Calculated properties

formula; symmetry; functional; remark; result
Al7As2Sb5; R3m, no. 160; DFT-r2SCAN; -; electron band mass 0.14 m0
PtPd2NiGe2; P-4m2, no. 115; DFT-PBEsol; without LO-TO splitting; highest optical phonon frequency at Γ 275 cm⁻¹
SrPt2Au3; P6/mmm, no. 191; DFT-r2SCAN; -; "average DOS within approximately ±0.2 eV of the Fermi level 0.386 states/eV per atom; direction-averaged Drude plasma frequency 5.079 eV; bare in-plane plasma frequency ωp,ab 4.777 eV; ħω_p,c 5.635 eV; direction-averaged resistivity scaling figure of merit (ρ0λ) 16.95 10⁻¹⁶ Ω m²; bulk resistivity × MFP, basal plane 18.80 10⁻¹⁶ Ω m²"
Cs2CdO2; I4/mmm, no. 139; DFT-PBEsol; -; K0 25 GPa